Computed values

Crystal; Case; Method; Remark; ¹⁷O C_Q [MHz]
amorphous InGaZnO4 of low density (5.24 g/cm³); "O atom (bonded to 2 In and 1 Ga; 2.94 Å from the defect) at an O vacancy holding two H (charge 0; as two H on metals; the missing O was bonded to 2 In and 2 Zn; nearest metals In at 1.9 Å, In at 2.2 Å, Zn at 2.3 Å, Zn at 2.3 Å and Ga at 3.4 Å)"; LAK on r²SCAN geometries; "such values missed their lab check; a learned potential made the glass"; 4.55